formula	space group	functional	heat of formation [eV per atom]
ZnPt₅P	P4/mmm, tetragonal	r2SCAN	-0.47